First-principles data

Gd-Ir-Hg compound Gd2IrHg [P4/mmm, no. 123] / r2SCAN+rVV10 / net spin moment: 3.62 μ_B/atom
rubidium tetrathiomolybdate (Rb2MoS4) [Pnma, no. 62] / HSE06 / theoretical Eg^dir: 2.29 eV